According to BLYP, MgPb3Zn2Te6 (P3m1, no. 156) (lattice fixed to that of MgCd3Zn2Te6) (remark: doubtful) has a DOS near E_F (about ±0.4 eV) of 0.053 states/eV per atom.
According to PBEsol, HfTi2VSi8 (Pm, no. 6) has a DOS near E_F (about ±0.4 eV) of 0.414 states/eV per atom.
At the GFN1-xTB (tight binding) level, NbSSe (P-6m2, no. 187) shows a DOS near E_F (about ±0.4 eV) of 1.033 states/eV per atom.
At the optB88-vdW level, HfTiVN3 (P-3m1) (on the lattice of HfTiNbN3) shows a DOS near E_F (about ±0.4 eV) of 0.599 states/eV per atom.
According to r2SCAN, Si2CGe (Pm, no. 6) has a DOS near E_F (about ±0.4 eV) of 0.105 states/eV per atom.
At the PBE level, Li2CoMn3O8 (R-3m, no. 166) (remark: doubtful) shows a DOS near E_F (about ±0.4 eV) of 0.265 states/eV per atom and a near-E_F spin polarization of -94.64 %.
According to PBEsol, HfZrRe2Si2 (Amm2, no. 38) (-2.25% strain applied along the [100] axis) has a DOS near E_F (about ±0.4 eV) of 0.252 states/eV per atom.
According to PBE+U, Nb3GeO8 (P4/mmm, no. 123) (remark: doubtful) has a DOS near E_F (about ±0.4 eV) of 0.383 states/eV per atom.
At the PBEsol level, Sr2CuTl2O6 (Cmce, no. 64) (-0.8% strain applied along the [010] axis) shows a DOS near E_F (about ±0.4 eV) of 0.140 states/eV per atom, a strain energy E_s of 0.323 meV/atom and a uniaxial stress (+ tensile, − compressive) of -0.768 GPa.
At the rev-vdW-DF2 level, PdN6H12O4 (C2/m) (+3.6% biaxial strain in the (001) plane) shows a DOS near E_F (about ±0.4 eV) of 0.234 states/eV per atom, a strain energy E_s of 1.376 meV/atom and a ⟨σ_∥⟩ (tension positive) of 1.226 GPa.
At the PBE level, NbWAl10 (P312, no. 149) (remark: doubtful) shows a DOS near E_F (about ±0.4 eV) of 0.306 states/eV per atom.
At the r2SCAN level, Ag5CuSn2 (P21/m, no. 11) (+2.4% strain along [001], no Poisson relaxation) shows a DOS near E_F (about ±0.4 eV) of 0.248 states/eV per atom.
According to PBEsol, ordered Ta0.5Nb0.5C (C2/m, no. 12) has a DOS near E_F (about ±0.4 eV) of 0.339 states/eV per atom.
According to PBE, WMoIr3Al7 (P312, no. 149) has a DOS near E_F (about ±0.4 eV) of 0.630 states/eV per atom.
At the LDA level, Ti3Ta3Al2C4 (P-3m1) (+1.5% shear strain between [1-100] and [0001]) shows a DOS near E_F (about ±0.4 eV) of 0.313 states/eV per atom.
According to PBE, Co2PtNiAs2 (P-62m, no. 189) (remark: doubtful) has a DOS near E_F (about ±0.4 eV) of 0.722 states/eV per atom.